Simulation summary

* InGa2N3 (space group I-4m2), +2% biaxial strain in the (001) plane: PBEsol strain energy per atom 6.232 meV per atom, average in-plane stress (tensile positive) 3.888 GPa
* InAl₃As₄ (indium aluminum arsenide) (space group Cm), +2% strain along [001], no Poisson relaxation: PBEsol strain energy per atom 3.459 meV per atom, uniaxial normal stress (compression negative) 2.357 GPa
* ScGaP₂O₈ (space group P4̄), -1% isotropic strain within the (001) plane: r2SCAN strain energy per atom 0.251 meV per atom, average in-plane stress (tensile positive) -0.239 GPa
* Si2GeSn (space group Pmm2), +2% biaxial strain in the (001) plane: GFN1-xTB (tight binding) strain energy per atom 5.538 meV per atom, average in-plane stress (tensile positive) 1.754 GPa
* YF3 (space group Pnma), +1.5% biaxial strain in the (001) plane: PBE strain energy per atom 2.532 meV per atom, average in-plane stress (tensile positive) 2.043 GPa
* cubic LaAlO₃, +1.5% isotropic strain within the (001) plane: LDA strain energy per atom 5.811 meV per atom, average in-plane stress (tensile positive) 6.002 GPa
* Al₂O₃ (aluminum oxide) (space group R3̄), +4.5% [11̄00]/[0001] shear strain: PBEsol strain energy per atom 5.460 meV per atom, σ_shear 4.249 GPa
* SnSi2CGe2 (space group Imm2), +2.4% biaxial strain in the (010) plane, other dimensions held: PET-OMAD-S (machine-learned potential) strain energy per atom 13.73 meV per atom, average in-plane stress (tensile positive) 4.626 GPa
* Ba2RuMnBi4 (space group I-4m2), +1.5% biaxial strain in the (001) plane: MACE-MPA-0 (machine-learned potential) strain energy per atom 1.761 meV per atom, average in-plane stress (tensile positive) 0.575 GPa
* HfCoIr₂Si₄ (hafnium cobalt iridium silicide) (space group Pm), -3% isotropic strain within the (001) plane: PET-MAD-S 1.6 (machine-learned potential) strain energy per atom 26.95 meV per atom, average in-plane stress (tensile positive) -10.43 GPa
* Sb₂Te₃, ultrathin sheet, uniaxially strained by -0.8% along a shortest lattice vector: PBEsol strain energy per atom 0.472 meV per atom, uniaxial stress (tension positive) -0.481 N/m
* HfTi3O8 (space group C222), -2% biaxial strain in the (001) plane: GFN1-xTB (tight binding) strain energy per atom 5.235 meV per atom, average in-plane stress (tensile positive) -3.984 GPa